Calculated properties

We ran r2SCAN+D3(BJ)-ATM on NaLiH4O2BrI (Pm) and found that its one-third of the trace of the high-frequency dielectric tensor is 2.799 and its orientationally averaged refractive index in the long-wavelength limit is 1.673.
We ran HSE on MoN2F4 (P-1) (at 2 GPa) and found that its calculated electronic band gap is 2.1 eV.